Computed values

[DFT (PBEsol)] AlMoB [C2/c], Ga substitutional on Al (GaAl), 1/10 substitution: substitution energy = 0.3 eV
[DFT (PBEsol)] In2GaP3 [P3m1], Cd substituting for In (site 2 of 2), 1 in 8: substitution energy = 0.9 eV
[DFT (LDA)] AlGaAsSb [Pmm2], Te substitutional on Sb (TeSb), -3% biaxial strain in the (001) plane ({001} in the parent tetragonal cell), 1/8 doping (remark: doubtful: it includes the strain energy of another functional's geometry): substitution energy = 0.2 eV
[DFT (LDA)] ScSbSeTe2 [R3m], Bi substitutional on Te (BiTe) (next to 3 Sc), 1/14 substitution (remark: doubtful: it includes the strain energy of another functional's geometry): substitution energy = 1.8 eV
[PET-OMat-S (machine-learned potential)] Ga4NbHf [Pmmm], W substitutional on Nb (WNb), 1/6 substitution: substitution energy = 1.4 eV
[DFT (PBE)] titanium mononitride, P substitutional on N (PN), 1/16 substitution (remark: doubtful: it includes the strain energy of another functional's geometry): substitution energy = 3.9 eV
[DFT (r2SCAN)] aluminum oxide [R3m], Cd substitutional on Al (CdAl) (5-fold site), 1/14 substitution (remark: doubtful): substitution energy = 8.8 eV
[r2SCAN+rVV10] MoWSSe3 [P3m1], P substitutional on Se (PSe) (site 3 of 3), 1-in-12 doping, with -2% equibiaxial strain parallel to (0001) (remark: doubtful: it includes the strain energy of another functional's geometry): substitution energy = 1.3 eV
[DFT (LDA)] Al2CS [P3m1], Sn substitutional on Al (SnAl) (4-fold site), 1/18 substitution (remark: doubtful: it includes the strain energy of another functional's geometry): substitution energy = 3.7 eV
[MACE-MPA-0 (machine-learned potential)] hexagonal lanthana, N substitutional on O (NO) (6-fold site), 1/18 substitution: substitution energy = 4.7 eV
[DFT (r2SCAN)] AlScInYO6 [R3], Zn substitutional on Al (ZnAl), 1/4 substitution: substitution energy = 6.3 eV
[PET-OMat-S (machine-learned potential)] galena (lead(II) sulfide), As substitutional on S (AsS), 1/16 substitution: substitution energy = 1.5 eV